First-principles data

- wurtzite GaN (P63mc), Au on Ga's site, charge 0, spin 1, about Cs symmetry, nucleus: Ga with 4 N at 1.93 to 1.95 Å, 3.32 Å from the atom with the most spin, mean of 2 alike: hybrid DFT (HSE06) (remark: the ground state is unsure; the isotropic part lacks core polarization) principal value of A(⁶⁹Ga) closest to zero -28.7 MHz, middle principal value of A(⁶⁹Ga) by magnitude -29.4 MHz, largest-magnitude principal value of the ⁶⁹Ga hyperfine tensor -30.7 MHz